Calculations on ordered Ga0.5Al0.5Sb (R3m, #160) (P = 1 GPa) with r2SCAN yield a computed band gap Eg of 0.72 eV. With HSE06, we obtain for MgNaAgSnS4 (I-4) (+1.6% uniaxial strain along [001]) a computed direct gap Eg,dir of 2.599 eV.